Simulation summary

crystal, system, theory, remark, +6/+4 trap level above the valence band edge of amorphous InGaZn4O7 [eV]
C_O defect near the interface between amorphous Al2O3 and the amorphous InGaZn4O7 beneath it, at a depth of 1.9 Å in amorphous InGaZn4O7 from interface 1, TASK, one site in one model; a metastable level in HSE06; the glass itself may hold the carrier; includes a wider rearrangement of the stack; an unsure charge correction; the same calculation in HSE06 missed its lab check, 1.98